DFT results

an O vacancy with added N near the interface of amorphous ZrO2 on amorphous Al2O3, 0.1 Å into the amorphous Al2O3 from interface 1 | HSE06 (remark: one site in one model; a metastable level; includes a wider rearrangement of the stack; this method missed its lab check) | (0/-1) charge transition level above the a-ZrO2 VBM: 2.08 eV